Computed values

- Cs2TeCl2Br4 in I4/mmm, no. 139: DFT (PBEsol) electron band mass 0.45 m_0
- AlCuS2 in R-3m, no. 166: mBEEF electron band mass 0.41 m_0; vs lab value: AlCuS2 (I-42d): electron mass = 0.12 m_e (single crystal, exciton reflectivity analysis)
- MgZnO2 in Cm, no. 8, -0.8% isotropic strain within the (001) plane: r2SCAN meta-GGA electron band mass 0.30 m_0
- Na2CdBr4 in Cmmm: rSCAN electron band mass 0.39 m_0
- Pb3CdSe4 in Amm2, no. 38: r²SCAN+rVV10 electron band mass 0.15 m_0
- Ba2PbZr3O9 in C2, no. 5, +2.4% isotropic strain within the (100) plane: r2SCAN meta-GGA electron band mass 0.70 m_0
- C18H16N2O4 in P-1, no. 2: r²SCAN+D3(BJ) (remark: doubtful) electron band mass 2.98 m_0
- Zn3CdGa2N2O4 in P1, no. 1, -0.75% axial strain in the [100] direction: DFT (PBEsol) electron band mass 0.12 m_0
- Y2NiZnO6 in C2/m, no. 12: HSE06 hybrid DFT electron band mass 1.66 m_0
- copper(I) dicyanamide (CuC2N3) in Cmcm, no. 63: rev-vdW-DF2 electron band mass 0.38 m_0
- Re2AlGaSi2 in I-4m2, no. 119: LAK electron band mass 0.50 m_0
- C2N2Se in Pbca: HSE06+D3(BJ) electron band mass 1.49 m_0
- calcium orthotellurate (Ca3TeO6) in R-3, no. 148: TASK electron band mass 0.77 m_0
- PbFI, ultrathin sheet: DFT-LDA electron band mass 0.28 m_0
- CI3F in Pnma, on the lattice of CBr3F: PBEsol+D3(BJ) electron band mass 0.49 m_0
- LaLiCdAs2 in P3m1, no. 156: DFT (PBEsol) electron band mass 0.44 m_0
- SrB2PbO6 in R-3, no. 148: DFT (PBEsol) electron band mass 0.81 m_0
- brannerite-type zinc metavanadate, +3% isotropic strain within the (010) plane: r2SCAN meta-GGA (remark: doubtful) electron band mass 1.75 m_0
- PbZrSi2O7 in C2, no. 5, using the CaZrSi2O7 cell parameters: DFT (PBEsol) electron band mass 1.05 m_0
- Cs2LiInCl6 in Fm-3m, no. 225: r2SCAN meta-GGA electron band mass 0.55 m_0
- CsNaTlBi in R3m, no. 160: r²SCAN+D4 electron band mass 0.34 m_0
- Ga2BN3 in Imm2, no. 44, 10 GPa: WC (remark: doubtful) electron band mass 0.39 m_0
- C4H5IN2O in P-1, -3% biaxial strain in the (010) plane: r²SCAN+D3(BJ) (remark: doubtful) electron band mass 1.45 m_0
- strontium peroxide (SrO2) in I4/mmm, no. 139, 9 GPa: r2SCAN meta-GGA electron band mass 0.57 m_0